First-principles data

Crystal, System, Method, "Distance from the Er atom to its nearest neighbour, O (charge -2) [Å]", Displacement of the Er atom from the lattice site (charge -2) [Å], "Distance from the Er atom to its nearest neighbour, O (charge -3) [Å]", Displacement of the Er atom from the lattice site (charge -3) [Å], "Distance from the Er atom to its nearest neighbour, O (charge -5) [Å]", Displacement of the Er atom from the lattice site (charge -5) [Å]
wurtzite beryllium oxide, erbium replacing beryllium, HSE06 hybrid DFT, 2.09, 0.45, 2.09, 0.43, 2.09, 0.34